Within r2SCAN meta-GGA, BeZnGe2As4 (space group No. 82) (at 300 K) is found to have a frequency at which the normalised accumulated lattice thermal conductivity reaches 50% of 52 cm^-1 and a frequency at which the normalised accumulated lattice thermal conductivity reaches 90% of 105 cm^-1. Within r2SCAN meta-GGA, Cd2Si2AsP3 (space group C2) (at 300 K) is found to have a frequency at which the normalised accumulated lattice thermal conductivity reaches 50% of 33 cm^-1 and a frequency at which the normalised accumulated lattice thermal conductivity reaches 90% of 78 cm^-1. tetragonal La-1111 (at 600 K) was studied in r2SCAN meta-GGA, where its frequency at which the normalised accumulated lattice thermal conductivity reaches 50% equals 64 cm^-1 and its frequency at which the normalised accumulated lattice thermal conductivity reaches 90% equals 334 cm^-1. Ag2In2SiS6 (space group No. 9) (at 300 K) was studied in r2SCAN meta-GGA, where its frequency at which the normalised accumulated lattice thermal conductivity reaches 50% equals 18 cm^-1 and its frequency at which the normalised accumulated lattice thermal conductivity reaches 90% equals 67 cm^-1.